Crystal; Space group; Functional; Average electron effective mass [m_e]
MgZnSe2; P3m1; revTPSS; 0.14